Calculated properties

crystal & symmetry & system & experimental value & theory & remark & surface energy γ [J/m2] \\
\hline
Pt-Au compound Pt$_3$Au & C2/c & (001)-oriented surface, film thickness 9.1 Å & - & PBEsol & - & 1.6 \\
alpha-cristobalite SiO2 & P41212 & (001) surface, 5.3 Å film & SiO2 (phase not stated): mean surface energy = 0.307 J/m² (silica) & PBEsol & - & 2.1 \\
copper hafnium phosphide Cu$_2$HfP$_2$ & P$\bar{3}$m1 & (0001)-oriented surface, film thickness 18.3 Å & - & r2SCAN & doubtful: it includes the strain energy of another functional's geometry & 0.7 \\
As1 I1 Ni2 & P$\bar{6}$m2 & (11$\bar{2}$0)-oriented surface, film thickness 5.6 Å & - & PBEsol & doubtful: it includes the strain energy of another functional's geometry & 0.5 \\
wurtzite AlN & - & (10$\bar{1}$0)-oriented surface, film thickness 13.5 Å & - & LAK & doubtful: it includes the strain energy of another functional's geometry & 2.3 \\
Mg-Lu compound Mg$_3$Lu & Pm$\bar{3}$m & (111)-oriented surface, film thickness 5.2 Å & - & PBE & doubtful: it includes the strain energy of another functional's geometry & 0.8 \\
tetragonal LaC$_2$ & - & (001)-oriented surface, film thickness 13.1 Å & - & LDA & doubtful: it includes the strain energy of another functional's geometry & 1.0 \\
C1 Hf1 N1 Ti1 & P4/mmm & (110)-oriented surface, film thickness 8.9 Å & - & PET-MAD-S 1.6 (machine-learned potential) & - & 1.5 \\
Ir-Pt compound IrPt$_4$ & I4/m & (001)-oriented surface, film thickness 3.9 Å & - & PBEsol & doubtful: it includes the strain energy of another functional's geometry & 2.4 \\
Pb5 Se4 Te1 & C2/m & (110)-oriented surface, film thickness 8.2 Å & - & PBEsol & - & 0.4 \\
V-Cr-Pt compound VCrPt$_4$ & C2/m & (100)-oriented surface, film thickness 4.2 Å & - & PBE & not the ground state & 2.0 \\
TiSi2-type TiGe$_2$ & - & (001)-oriented surface, film thickness 13.2 Å & - & LDA & doubtful: it includes the strain energy of another functional's geometry & 1.9 \\
α-GeTe & - & (11$\bar{2}$0)-oriented surface, film thickness 10.6 Å & - & r2SCAN & doubtful: it includes the strain energy of another functional's geometry & 0.3 \\
Na-Pb compound NaPb & P4/mmm & (110)-oriented surface, film thickness 7.1 Å & - & PBEsol & - & 0.4 \\
wurtzite ZnS & - & (10$\bar{1}$0)-oriented surface, film thickness 13.1 Å & - & r2SCAN & doubtful: it includes the strain energy of another functional's geometry & 0.5 \\
ecandrewsite (ZnTiO$_3$) & - & (0001)-oriented surface, film thickness 18.8 Å & - & rigid-ion Morse (force field) & - & 1.0 \\